Computed values

CaZn₂Pb₂ (space group P4/nmm, tetragonal) by DFT-PBE -> density of states within about 0.2 eV of the Fermi energy 0.291 states/eV per atom
D022 hafnium trialuminide by DFT-PBE -> density of states within about 0.2 eV of the Fermi energy 0.321 states/eV per atom, average Fermi velocity 6.444 10⁵ m/s, free-carrier plasma energy averaged over all directions 4.806 eV, in-plane Drude plasma frequency 4.908 eV, unscreened plasma frequency along c 4.596 eV, mean ρ0 × λ over crystal directions 15.31 10⁻¹⁶ Ω m²
ordered W₀.₅Mo₀.₅N (space group P3̄m1, trigonal), +2% biaxial strain in the (10-10) plane by DFT-PBEsol -> density of states within about 0.2 eV of the Fermi energy 0.467 states/eV per atom, average Fermi velocity 7.057 10⁵ m/s, energy relative to the unstrained structure 18.55 meV atom⁻¹, mean in-plane stress σ∥ (positive = tensile) 14.90 GPa
IrPtSi4 (space group P4/mmm) by DFT-r2SCAN -> density of states within about 0.2 eV of the Fermi energy 0.194 states/eV per atom
CuZn (space group Pm-3m), on the lattice of AuZn by DFT-PBEsol -> density of states within about 0.2 eV of the Fermi energy 0.280 states/eV per atom, average Fermi velocity 13.13 10⁵ m/s, VRH shear modulus G 13.95 GPa, Hill-averaged Young's modulus 37.00 GPa, C11 37.20 GPa, C12 34.45 GPa [experimental value: unstrained CuZn (Pm-3m): shear modulus = 36.9 GPa (298 K, Hill average of single-crystal elastic constants, ultrasonic), C12 = 109.7 GPa (single crystal); unstrained CuZn (bcc): Young's modulus = 98.067 GPa (polycrystal); unstrained CuZn (bcc, Pm-3m): C11 = 129.1 GPa (single crystal, ordered)]
Ta₆RhPt (space group P4/mmm, tetragonal) by DFT-r2SCAN -> density of states within about 0.2 eV of the Fermi energy 0.753 states/eV per atom
NbFeN₂ (space group P4̄m2, tetragonal) by DFT-PBEsol (remark: doubtful) -> density of states within about 0.2 eV of the Fermi energy 0.839 states/eV per atom, average Fermi velocity 2.544 10⁵ m/s
ordered W₀.₈₇₅Mo₀.₁₂₅ (space group P4̄m2, tetragonal), -2% uniaxial strain along [110] by TPSS (remark: doubtful) -> density of states within about 0.2 eV of the Fermi energy 0.403 states/eV per atom
TaNb₃TiN₅ (space group R3m, rhombohedral), at 4 GPa by DFT-PBEsol -> density of states within about 0.2 eV of the Fermi energy 0.434 states/eV per atom
CsCl-type tin antimonide (space group Pm3̄m, cubic) by DFT-PBEsol -> density of states within about 0.2 eV of the Fermi energy 0.586 states/eV per atom, relative energy E_rel (reference: P6/mmm structure) 38.54 meV atom⁻¹
GaBNSb (space group R3m) by DFT (LDA) -> density of states within about 0.2 eV of the Fermi energy 0.113 states/eV per atom
tantalum disulphide (TaS₂), 2D form, +1% biaxial strain in its plane by LDA+SOC -> density of states within about 0.2 eV of the Fermi energy 0.721 states/eV per atom
EuGe2-type calcium disilicide (space group P3̄m1, trigonal) by DFT-PBE -> density of states within about 0.2 eV of the Fermi energy 0.184 states/eV per atom, average Fermi velocity 6.358 10⁵ m/s, free-carrier plasma energy averaged over all directions 3.088 eV, in-plane Drude plasma frequency 3.346 eV, unscreened plasma frequency along c 2.493 eV, mean ρ0 × λ over crystal directions 35.11 10⁻¹⁶ Ω m²
TiMoCo₄ (space group F4̄3m, cubic), +1.5% uniaxial strain along [111] by TPSS -> density of states within about 0.2 eV of the Fermi energy 1.735 states/eV per atom
YIn3 (space group Fm-3m), at 3 GPa by DFT-r2SCAN -> density of states within about 0.2 eV of the Fermi energy 0.658 states/eV per atom, average Fermi velocity 7.766 10⁵ m/s
SiPt (space group I-4m2) by DFT-PBE -> density of states within about 0.2 eV of the Fermi energy 0.490 states/eV per atom